Calculated properties

CuMg2AlTe4 (I-42m, tetragonal) was studied in DFT (PBEsol), where its electron band mass equals 0.14 mₑ. MgB2C2 (I4/mcm, tetragonal) was studied in PBEsol+D3(BJ), where its electron band mass equals 0.26 mₑ. CaMgS2 (P4/mmm, tetragonal) was studied in MN12-L, where its electron band mass equals 0.43 mₑ. SrCaCdAsSb (Cmc21) was studied in r2SCAN meta-GGA, where its electron band mass equals 0.15 mₑ. Within r2SCAN meta-GGA, BaYAgS2Te (Cmcm, orthorhombic) is found to have an electron band mass of 0.82 mₑ. Within r2SCAN meta-GGA, CaMgSn2O6 (R3, rhombohedral) is found to have an electron band mass of 0.34 mₑ. Within DFT-LDA, GaPSe4 (P-42c, tetragonal) is found to have an electron band mass of 0.90 mₑ. Within r2SCAN meta-GGA, Zr3Ge3N8 (R-3m, rhombohedral) is found to have an electron band mass of 0.55 mₑ. Sn2HfS3Se3 (P3m1, trigonal) was studied in HSE06+D3(BJ), where its electron band mass equals 0.45 mₑ. Within r2SCAN meta-GGA, MgZn4HgSe4Te2 (Cm, monoclinic) is found to have an electron band mass of 0.12 mₑ. CaSc2SnO6 (R3, rhombohedral) was studied in DFT-LDA, where its electron band mass equals 0.58 mₑ. Within r²SCAN+D3(BJ)-ATM, CsKAuSb (P2_1/m, monoclinic) is found to have an electron band mass of 0.43 mₑ.